RPBE//r²SCAN+rVV10 gives the reaction C2H3O2* → C2H3O* + O* at a full inhibitor layer of acetic acid (bound by AcOH → C2H3O2* + ½ H2; 7.6 per nm²) on clean (0001) surface of ruthenium (1.57 nm² cell) (remark: r2SCAN+rVV10 missed its lab check on layers' densities and losses; other bonds change too; the products may lie far above their lowest places) a reaction energy before product desorption of 2.47 eV.

rev-vdW-DF2 predicts that the reaction MoH* → Mo* + H* on Mo(321) (remark: this method puts whole depositions too far uphill) has a reaction energy with each species adsorbed separately of -0.08 eV.

HSE06-D3(BJ)//r²SCAN+rVV10 gives the reaction Mo(MeCp)(CO)2(NO) → Mo(MeCp)(CO)(NO)* + CO (Mo(MeCp)(CO)2(NO) = dicarbonyl(methylcyclopentadienyl)(nitrosyl)molybdenum) on amorphous SiO$_{2}$ film surface with an areal OH density of 4.1/nm² (1.45 nm² cell) (remark: not checked against measurements; one patch of a glass that a learned potential made; the slab has a lower form) a reaction energy from the separated reactants to the adsorbed products of 0.44 eV, a net reaction energy with reactants and products at infinite separation of 0.60 eV and a desorption energy E$_{des}$ of the gas-phase product of 0.15 eV.